First-principles data

Calculations on an O atom (bonded to 3 In and 1 Ga; 2.84 Å from the defect) at an O vacancy (charge +2; the missing O was bonded to 1 In, 1 Ga and 1 Zn; nearest metals Ga at 2.2 Å, In at 2.3 Å, Zn at 2.3 Å, Zn at 2.7 Å and Zn at 3.2 Å) in a-InGaZnO<sub>4</sub> (cooling rate 3 K/ps) with LAK on r2SCAN geometries (remark: such values missed their lab check; a learned potential made the glass) yield a ¹⁷O quadrupole coupling C_Q (eQV_zz/h) of -2.33 MHz.